Simulation summary

Formula & Case & Theory & Remark & Computed electronic gap of the cell at k = 0 before the gas molecule enters [eV] & Computed cell bandgap at the Γ point with the molecule adjacent, prior to reaction [eV] & Computed Γ-point band gap of the product supercell [eV] \\
\hline
glassy InGaZnO$_4$ & reaction In-O + NH3 → In-NH2 + H-O of one molecule with one In-O bond, one 2.09 Å bond, chosen for its low-lying saddle point, between the attacked In (bonded to 5 O) and the leaving O (bonded to 1 Zn and 2 In, at 93° and 132° to the bond) & PBE0-D3(BJ) on r²SCAN+rVV10 geometries & a learned potential made the glass & 3.42 & 3.26 & 3.16 \\